optB88-vdW//rev-vdW-DF2 gives the reaction AlH3(N(CH3)3)* → AlH2(N(CH3)3)* + H* on Al-terminated RuAl(100) precovered with 5.6 Cl per nm² (1.07 nm² cell) (remark: the same calculation in rev-vdW-DF2 missed its lab check on clean surfaces' barriers; the search may have missed a lower arrangement of the layer) an activation energy from the adsorbed reactant of 0.66 eV and a transition-state destabilization relative to the clean surface, both energies referenced to the gas (positive = less stable) of -1.35 eV.
rev-vdW-DF2 gives the surface reaction CHCHCH_ads → C2H2_ads + CH_ads on Ni2Al3(10-11), Al termination (remark: this method missed its lab check; a much lower path may exist) an activation energy from the adsorbed reactant of 1.50 eV.
r²SCAN+rVV10//rev-vdW-DF2 predicts that the reaction CNH* → NH* + C* on Al-terminated D023-ZrAl3(110) (remark: the same calculation in rev-vdW-DF2 missed its lab check) has an activation energy from the adsorbed reactant of 0.51 eV.
RPBE//rev-vdW-DF2 predicts that the reaction Ti(CH3)Cl3* → Ti(CH3)Cl2* + Cl* on Si-terminated C54-TiSi2(111) precovered with 17.6 H per nm² (1.36 nm² cell) (remark: the surface itself rearranges; the layer rearranges into a higher form than its reference, and a lower one may exist; it may split as it lands; the layer has a lower arrangement that the search missed; the barrier may be far too high, as the path may not begin at the reactant's lowest pose; the saddle has no imaginary mode on a rigid slab; the search may have missed a lower arrangement of the layer; may include a further rebuilding of the surface; the reactant is unbound in this method, so this means little) has an activation energy from the adsorbed reactant of 0.20 eV.